zirconium germanide ZrGe$_{2}$ (Fddd) by HSEsol+SOC -> calculated band gap 0.00 eV; vs measured: ZrGe2 (oC12 (ZrSi2), Cmcm): band gap = 0 eV (a metal, no gap)
BaSrCdP2 (Cmc21), on the lattice of BaSrZnP2 by mBEEF -> calculated band gap 1.52 eV
CGeSn$_{4}$ (Cm) by GGA-PBEsol -> calculated band gap 0.00 eV
AlLa$_{3}$Mg$_{2}$Y$_{3}$Zn$_{3}$ (Imm2) by rVV10 -> calculated band gap 0.00 eV
rhombohedral Sb (R$\bar{3}$m), shear strain of +3.38% between the [1$\bar{1}$00] and [0001] directions by HSE06 -> calculated band gap 0.00 eV; vs measured: unstrained Sb (amorphous): band gap = 0.1 eV
ordered BaLaAgSe$_{0.5}$S$_{2.5}$ (Cm) by DD-RSH-CAM -> calculated band gap 2.54 eV
GeNbSi3W (P4/mmm) by PBEsol+DMFT -> calculated band gap 0.00 eV
Ca-Sc-Zn-Ga compound CaScZnGa (F$\bar{4}$3m) by TPSS -> calculated band gap 0.00 eV